Simulation summary

formula & symmetry & system & functional & remark & result \\
\hline
Zn4Sn3SiP8 & C2 & -1.2% biaxial strain in the (001) plane & PBEsol & doubtful & mean electron mass 0.31 electron masses \\
Ba2HgS3 & Pnma & - & HISS & - & computed smallest direct gap 2.706 eV \\
Cs$_2$Rb$_2$KCuSb$_2$ & R$\bar{3}$m & - & HSE06 & - & computed smallest direct gap 1.452 eV \\
C2H6Se6 & P21/c & -1% uniaxial strain along [010] & rVV10 & - & mean electron mass 1.26 electron masses \\
copper(II) iodide & C2/m & - & rev-vdW-DF2 & - & energy of formation -0.41 eV per atom \\
Co$_{10}$Au$_2$In$_3$Bi & Pmmm & - & PBEsol & - & density of states within about 0.4 eV of the Fermi level 1.405 states/eV per atom; spin polarisation near the Fermi level -69.75 %; largest spin moment on one atom 1.693 μB \\
BaZnGa$_2$Cd & I$\bar{4}$m2 & - & r2SCAN & - & density of states within about 0.2 eV of the Fermi level 0.378 states/eV per atom \\
FeBi$_6$O$_{12}$ & R$\bar{3}$ & - & r2SCAN & - & volume 14.5 Å³ per atom \\
AgInSeTe & R3m & -2.4% biaxial strain in the (0001) plane & r2SCAN & - & lattice constant a 4.375 Å; lattice constant c 22.12 Å; density 5.830 g/cm³; mean distance to the nearest neighbour 2.697 Å; shortest distance from Te to its first shell of neighbours 2.684 Å; longest distance from Te to its first shell of neighbours 2.728 Å \\
PtPdIn$_4$ & P4/mmm & - & r2SCAN & - & density of states within about 0.2 eV of the Fermi level 0.379 states/eV per atom \\
scheelite-type BaWO4 & I41/a & -3.6% uniaxial strain along [001] & HSE06 & - & computed smallest direct gap 6.333 eV; energy relative to the unstrained cell 4.461 meV/atom; uniaxial stress, positive in tension -2.209 GPa \\
La$_2$Ir$_3$CuGa$_4$ & P$\bar{4}$m2 & (110) plane strained biaxially by +2%, remaining dimensions unchanged & HSEsol & - & density of states within about 0.2 eV of the Fermi level 0.574 states/eV per atom; energy relative to the unstrained cell 12.54 meV/atom; mean in-plane stress, positive in tension 5.212 GPa \\